Calculated properties

a V(110) coating on Hf-terminated orthorhombic perovskite-structured SrHfO3(010) was studied in r2SCAN+rVV10, where its interface spacing equals 1.45 Å. Within r2SCAN+rVV10, a Cr(110) coating on orthorhombic perovskite-structured SrHfO3(001) is found to have an interface spacing of 1.40 Å.